Computed values

[PET-MAD-S 1.6 (machine-learned potential)] ordered Cd0.5Zn0.125Hg0.375Se [Cm, monoclinic]: volume = 28.3 Å³/atom
[HSE06@PBE] (0001) O2Sn surface [P3_221, trigonal], 10.6 Å film: theoretical band gap = 3.30 eV; vs measured: bulk O2Sn (rutile, P42/mnm): band gap = 3.7 eV (0 K)